Computed values

Sr2ZnMoO6 [I4/m], neutral Sr vacancy, 30-atom cell
functional: DFT-PBE
total spin moment per cell: 0.023 Bohr magnetons
highest spin magnetic moment among all atomic sites: 0.026 Bohr magnetons

Cu3AgO2 [Cmce]
functional: DFT-PBEsol
ΔHf: -0.33 eV atom⁻¹

luzonite-type Ga3InN4
functional: PW91
remark: doubtful: it includes the strain energy of another functional's geometry
ΔHf: -0.31 eV atom⁻¹

Hf4CN2 [I-4m2], (100) surface, 4.5 Å film
functional: DFT-PBEsol
electronic density of states near the Fermi level (within about 0.2 eV): 0.391 states/eV per atom

hcp K [P63/mmc], (0001) surface, 15.6 Å film
functional: DFT-PBE
extent of the slab's atomic coordinates along the surface normal: 11.46 Å

Al2PSb [R3m], (11-20) surface plane, 8.2 Å film
functional: DFT-PBEsol
electron affinity χ: 4.33 eV

AlGaN2 [Pmc21], (0 1 0) surface plane, 5.5 Å film
functional: HSE06@PBE
electron affinity χ: 3.24 eV

indium(I) iodide [Cmcm], (0 0 1) surface plane, 7.0 Å film
functional: DFT (LDA)
IP: 5.52 eV